Calculations on the reaction Ga-O-H* + Zr(NMe2)4 → Ga-O-Zr(NMe2)3* + HNMe2 (next cycle's ligand exchange; following O-H* + GaMe3 → O-GaMe2* + CH4 and then O-GaMe2* + H2O → O-GaMe(OH)* + CH4 and then O-GaMe(OH)* + H2O → O-Ga(OH)2* + CH4; the grafted Ga is bonded to one O and one OH of the surface) on (101)-oriented alpha-cristobalite SiO<sub>2</sub> with a silanol number of 4.9 OH/nm2 (all single silanols) (periodic cell with a 1.63 nm² cross section) with r2SCAN+rVV10 (remark: other bonds change too; the starting surface has a lower form) yield a ΔE<sub>ZPE</sub> for the forward barrier from the adsorbed state of -0.10 eV, a ΔZPE (separated reactants → transition state) of -0.05 eV and a zero-point vibrational energy (ZPVE) correction to the energy of reaction, from separated reactants to separated products of 0.04 eV. With r2SCAN+rVV10, we obtain for the etch step (*Ge)SiH3 + HF(g) → *GeH + SiH3F(g) (HF breaking the last Si-Ge back bond) on H-terminated Ge(111) (one H per surface Ge atom) (periodic slab with a lateral area of 1.25 nm²) a ZPE(TS) − ZPE(adsorbed reactant) of -0.10 eV, a ΔZPE (separated reactants → TS) of -0.05 eV, a ΔZPE_ads (before reaction) of 0.05 eV and a change in zero-point energy from isolated reactants to isolated products of 0.02 eV. With r2SCAN+rVV10, we obtain for the ligand transfer Cl* + HBr → Br* + HCl, which hands Br to a top Hf atom (originally bonded to 4 O and 3 Cl) on chlorinated m-HfO<sub>2</sub>(-111) with 9.2 Cl/nm² (lateral cell area of 1.31 nm²) (remark: includes the strain of a crowded layer) a zero-point vibrational energy correction to the barrier from the adsorbed state of -0.01 eV, a ΔZPE of the transition state relative to the separated reactants of 0.02 eV and a zero-point vibrational energy correction to the adsorption energy before reaction of 0.03 eV. Calculations on the reaction O-H* + SiCl4 → O-SiCl3* + HCl (first ligand exchange) on hydroxylated β-Ga2O3(010), with 5.8 terminal OH and 5.8 bridging OH per nm² (1.37 nm² cell) with r2SCAN+rVV10 (remark: other bonds change too) yield a ΔE<sub>ZPE</sub> for the forward barrier from the adsorbed state of -0.06 eV.